Calculated properties

According to HSE06-D3(BJ), the band of the O-H stretch of weakly hydrogen-bonded OH bonded to Si (the higher in wavenumber of 2 such; 3 modes per cell) at the reacting site before the step O-H* + HfI4 → O-HfI3* + HI on (101)-oriented alpha-cristobalite SiO2 with 4.9 Q3 Si-OH surface sites per nm² (lateral cell size 1.6 nm²) (remark: such values missed their lab check in r2SCAN+rVV10) has a harmonic freq. (intensity-weighted avg.) of 3840 1/cm.